Simulation summary

formula, symmetry, system, functional, remark, result
BaAgTeF, P4/nmm, Dy on Ag's site, r²SCAN+rVV10 with HSE06 band edges, -, unpaired electron count excluding 4f shells at charge +2 0.00; unpaired electron count excluding 4f shells at charge +1 1; unpaired electron count excluding 4f shells at charge 0 0.00; unpaired electron count excluding 4f shells at charge -1 1
LiNbO3-type magnesium titanate, R3c, Gd at the Mg position (Gd_Mg), r²SCAN with HSE06 band edges, further charges may be stable, unpaired electron count excluding 4f shells at charge +1 0.00; unpaired electron count excluding 4f shells at charge 0 1
sodium erbium oxide (NaErO2), C2/c, "Tm at the Na position (Tm_Na), site 4e at 0 0.82 0.25", r²SCAN with HSE06 band edges, further charges may be stable, unpaired electron count excluding 4f shells at charge +2 0.00; unpaired electron count excluding 4f shells at charge +1 1
cesium cadmium bromide (CsCdBr3), P63/mmc, Pr at the Cd position (Pr_Cd), r²SCAN+rVV10 with HSE06 band edges, -, unpaired electron count excluding 4f shells at charge +1 0.00; unpaired electron count excluding 4f shells at charge 0 1; unpaired electron count excluding 4f shells at charge -1 0.00
zinc aluminum oxide (ZnAl10O16), R3m, Ho at the Zn position (Ho_Zn), r²SCAN with HSE06 band edges, further charges may be stable, unpaired electron count excluding 4f shells at charge +1 0.00; unpaired electron count excluding 4f shells at charge 0 1
Ag2BeSnS4, "I-4, tetragonal", "thulium-on-silver substitution, Wyck. 2c, x/a = 0, y/b = 0.5, z/c = 0.25", r²SCAN with HSE06 band edges, -, unpaired electron count excluding 4f shells at charge +2 0.00; unpaired electron count excluding 4f shells at charge +1 1; unpaired electron count excluding 4f shells at charge 0 0.00
TiSnO4, "Cm, monoclinic", "thulium-on-tin substitution, 2a position with (x, y, z) = (0.68, 0, 0.15)", r²SCAN with HSE06 band edges, -, unpaired electron count excluding 4f shells at charge +1 0.00; unpaired electron count excluding 4f shells at charge 0 1; unpaired electron count excluding 4f shells at charge -1 0.00
Pr2(HPO3)3·H2O, P21/c, "Zr at the Pr position (Zr_Pr), site 4e at 0.09 0.21 0.46", r²SCAN with HSE06 band edges, -, unpaired electron count excluding 4f shells at charge +1 0.00; unpaired electron count excluding 4f shells at charge 0 1; unpaired electron count excluding 4f shells at charge -1 2